Calculated properties

With HSE06 on r2SCAN geometries, we obtain for an O atom (bonded to 1 In and 2 Ga; 3.75 Å from the defect) at an O vacancy (charge +2; the missing O was bonded to 1 Ga and 2 Zn; nearest metals Ga at 2.0 Å, Zn at 2.1 Å, Zn at 2.7 Å, Ga at 3.1 Å and Ga at 3.1 Å) in a-InGaZnO4 obtained at a quenching rate of 3 K ps⁻¹ (remark: such values missed their lab check; a learned potential made the glass; the structure isn't a minimum in HSE06; includes a lasting rearrangement of the glass) a ¹⁷O quadrupole coupling C_Q (eQV_zz/h) of 4.49 MHz.